Simulation summary

r2SCAN on HSE06 geometries run on 4H-silicon carbide, Ni(Si), 4H polytype, charge -1, spin 3/2, on the hexagonal site of Si, about C3v symmetry, nucleus: C with 4 Si at 1.88 to 1.89 Å, 4.75 Å from the atom with the most spin, mean of 3 alike finished: Voronoi atomic spin population ρ = 0.020 electrons
r2SCAN on HSE06 geometries run on bixbyite indium(III) oxide in #206, N(i), charge +1, spin 1, about C1 symmetry, nucleus: O with 4 In at 2.17 to 2.23 Å, 2.72 Å from the atom with the most spin finished: Voronoi atomic spin population ρ = 0.036 electrons
HSE run on m-hafnia, (F(i)–H(i)) defect complex, charge -1, spin 1/2, about C1 symmetry, nucleus: Hf with 7 O at 2.04 to 2.25 Å, 3.52 Å from the atom with the most spin (remark: this charge is never the stable one) finished: Voronoi atomic spin population ρ = 0.013 electrons, d contribution to the site's PAW-sphere spin magnetisation = 0.012 electrons
PBEsol on HSE06 geometries run on diamond cubic Si in Fd-3m, Fe on Si's site, charge 0, spin 2, about Cs symmetry, nucleus: Si with 3 Si at 2.34 to 2.36 Å and 1 Fe at 2.44 Å, 2.44 Å from the atom with the most spin (remark: not a gapped ground state in this method) finished: Voronoi atomic spin population ρ = 0.002 electrons
PBEsol on HSE06 geometries run on beta-silicon nitride in #176, (Ge(Si)–V(N)) defect complex, charge 0, spin 1/2, on the N site with 3 Si at a mean 1.73 Å, about Cs symmetry, nucleus: Si with 3 N at 1.72 to 1.74 Å, with the most spin finished: Voronoi atomic spin population ρ = 0.281 electrons
r2SCAN on HSE06 geometries run on sinoite (disilicon dinitride oxide), O(N), charge -2, spin 1/2, about C1 symmetry, nucleus: Si with 2 O at 1.66 to 1.78 Å and 2 N at 1.80 to 1.82 Å, with the most spin (remark: this charge is never the stable one) finished: Voronoi atomic spin population ρ = 0.278 electrons
r2SCAN on HSE06 geometries run on alpha-quartz silica, Sc(Si), charge 0, spin 1/2, about C1 symmetry, nucleus: O with 1 Si at 1.59 Å and 1 Sc at 1.91 Å, 2.94 Å from the atom with the most spin (remark: HSE06, which gave the structure, may spread the hole too far) finished: Voronoi atomic spin population ρ = 0.126 electrons
r2SCAN on HSE06 geometries run on argutite (germania), V(Ge), charge 0, spin 1, about Cs symmetry, nucleus: Ge with 6 O at 1.78 to 2.13 Å, 2.83 Å from the atom with the most spin (remark: a lower, rearranged state exists; the state is in doubt; the ground state is unsure) finished: Voronoi atomic spin population ρ = 0.011 electrons